Calculations on YNbSi (yttrium niobium silicide) [No. 129] with r²SCAN yield a B_0 of 107 GPa.
With r²SCAN, we obtain for CeCo2Si2 [I4/mmm] a formation enthalpy of -0.70 eV per atom.
With r²SCAN, we obtain for Pd8N [Fm-3m] a net magnetization of 0.00 μ_B/atom.
With r2SCAN+rVV10, we obtain for In3BiTe (indium bismuth telluride) [No. 11] a net magnetization of 0.00 μ_B/atom.